HfO2 (Pca2₁) doped with Sn at 6.25% of the cation sublattice, -2% biaxial strain relative to the polar phase's (001) plane, lowest-energy orientation for this phase, one Hf30Sn2O64 SQS cell by DFT-LDA (remark: not checked against measurements) => theoretical band gap (counting any defect levels) 3.9 eV
protonolysis reaction PtCl2(CO)2 + (CH3)2NNH2 → Pt(CH3N(CH3)NH)Cl(CO)2 + HCl in the gas phase by ωB97X-D3(BJ) => activation entropy at 298 K and 1 bar (from separated reactants, singlet path) -186.2 J/(mol K), zero-point contribution to the activation enthalpy (from separated reactants, singlet path) -7.2 kJ/mol
CdF2(111), reaction CdBr* + F* + SiBr4(g) → CdBr2* + SiFBr3(g) at a top Cd atom (originally bonded to 7 F), lateral cell area of 1.50 nm² by r²SCAN+rVV10 (remark: not checked against measurements) => reaction energy of the ligand's uptake -1.49 eV
the gas-phase abstraction Ga(C2H5)3 + Br → Ga(CH3CH)(C2H5)2 + HBr by ωB97X-D3(BJ) => reaction entropy at 298 K and 1 bar 34.3 J/(mol K), zero-point contribution to the reaction enthalpy -17.4 kJ/mol
bare (110)-oriented rutile GeO2 surface, etch step CH3F(g) → CH3 (on 1 O) + F (on 1 Ge) (CH3F breaking its C-F bond), periodic slab with a lateral area of 1.07 nm² by r²SCAN+rVV10 (remark: sensitive to the slab's thickness; charges from the smooth valence density) => total Bader charge of the atoms that came from the gas (at the transition state) -0.02 e, total Bader charge of the atoms that came from the gas (with the products adsorbed) -0.08 e
La at the Σ7 (321)[-111] symmetric tilt grain boundary in bcc Mo, one segregated atom for every 0.93 nm² of boundary by GGA-PBEsol (remark: only its sign in r2SCAN was checked against measurements) => Rice-Wang change in the work of separation per solute atom (negative if embrittling) (solute at its most stable site on either fracture surface) -2.51 eV
L12 Al3Sc(111) / one sheet of h-BN / L12 Al3Sc(111) junction, listed from the bottom up, matched at 3:16:3 surface cells, each crystal's close-packed rows turned from the last one's by 30° then 30°, the two leads aligned, taking the sheet's zigzag rows by r²SCAN+rVV10 (remark: the same calculation in r2SCAN missed its lab check; an idealized interface) => work of adhesion (between the h-BN and the upper Al3Sc) 0.34 J/m²
Si3Ge (space group P-4m2) in which Be replaces 2.08% of the Si atoms (7.5×10²⁰ cm⁻³), ordered alloy host, neutral periodic dopants, site surrounded by 2 Si and 2 Ge, undoped r2SCAN lattice kept, Wyckoff site symmetry mm2, no SOC by HSE06 on r²SCAN geometries (remark: not checked against measurements; another form is close in energy, and other methods may prefer it) => band velocity relative to the undoped band's (corrected for the array's band folding, at the Fermi surface) 0.97, spectral weight kept by the unfolded band (at the Fermi surface) 82 %, share of the band on Be (at the Fermi surface) 5.4 %, share of the band on the replaced atom before doping (at the Fermi surface) 1.4 %
Nb-substituted perovskite KTaO3 (1 Nb on Ta sites per 8 formula units), stress-free, space group Pm-3m, pseudocubic axes a ≤ b ≤ c by DFT-LDA (remark: not checked against measurements; functionals disagree on whether it's polar; the soft mode is very sensitive to the pseudopotentials; includes local shifts around the defects) => ionic polarization from formal charges 0.0 μC/cm²
cubic ZrC (Fm-3m), vacancy-assisted tin migration, substitutional on the C site, paired with V_C by r²SCAN => Bader charge of Sn (at the transition state) -0.48 e, magnetic moment of Sn (at the transition state) 0 μB, relaxation volume (at the transition state) 27.3 Å³, shortest Sn-C distance (at the transition state) 2.16 Å, shortest Sn-Zr distance (at the transition state) 2.61 Å
β-Si3N4(0001) with 6.0 × 10¹⁴ NH2/cm² and 6.0 × 10¹⁴ NH/cm², etch step (*N)SiF3 + Cl2(g) → *NCl + SiClF3(g) (Cl2 breaking the last Si-N back bond; once the site has reacted with 2 HF; the site also has a dative bond), periodic slab with a lateral area of 1.50 nm² by HSE06-D3(BJ)//r²SCAN+rVV10 with a ωB97M-V cluster correction (remark: not checked against measurements; the reference surface relaxed to a lower form) => adsorption energy before reaction (negative if bound) -0.37 eV
CHOH adsorbed on Ru(10-15) precovered with 1.2 dmbd per nm², 1.69 nm² cell, dmbd: 2,3-dimethylbutadiene by r²SCAN+rVV10//rev-vdW-DF2 (remark: the same calculation in rev-vdW-DF2 missed its lab check on clean surfaces) => formation energy (against CH4(g), H2O(g) and H2(g)) 0.80 eV
a-In–Ga–Zn–O with cation ratio In:Ga:Zn = 1:1:4, H atom (of a hydroxyl; nearest O at 0.990 and 1.75 Å; its O has Ga at 1.87 Å (which has 4 O), Ga at 1.94 Å (5 O)) at interstitial H (charge +1; as a hydroxyl; nearest metals Zn at 2.3 Å, Ga at 2.4 Å, Zn at 2.5 Å, Ga at 2.6 Å and Zn at 3.1 Å) by HSE06 on r²SCAN geometries (remark: such values missed their lab check, which had only other elements; a learned potential made the glass; includes a lasting rearrangement of the glass) => quadrupole coupling C_Q of ²H 0.215 MHz, field-gradient asymmetry η 0.08
rhombohedral ZnInGaO4 (R3m), Be_Zn, ordered structure, neutral defect, directionally averaged by HSE06 (partly with r²SCAN force constants) + T-matrix and Boltzmann transport (remark: the same calculation in r2SCAN missed its lab check; the real, disordered material conducts heat much less well) => threshold defect concentration (lowering the lattice thermal conductivity at 300 K by 10%) 1e+20 cm⁻³
amorphous Ga-Zn oxide (Ga:Zn = 2:1), O atom (of a hydroxyl; neighbours Ga at 1.92 Å (which has 4 O), Zn at 2.04 Å (4 O), Zn at 2.43 Å (5 O); H at 0.992 Å; 0.99 Å from the defect) at interstitial H (charge -1; as a hydroxyl; nearest metals Zn at 2.3 Å, Ga at 2.4 Å, Ga at 2.5 Å, Ga at 2.7 Å and Ga at 2.8 Å) by LAK ΔSCF on r²SCAN geometries (remark: a learned potential made the glass; metals trap two of the electrons; includes a lasting rearrangement of the glass; without the cell's charged background, about 0.2 eV higher per unit of positive charge) => core-level O 1s binding-energy shift (relative to its element's mean in the defect-free film) 1.26 eV
monoclinic ZrO2 (P2_1/c), Sb_Zr, defect charge of +1 by PBEsol (partly with r²SCAN force constants) + T-matrix (remark: not checked against measurements; the defect's scattering is probably a little low; a charged defect's resonance can depend on the cell's size; the host's anharmonic force constants fit less well than usual) => lowest resonant phonon-scattering frequency (sharp or broad, from the scattering phase shifts) 2.3 THz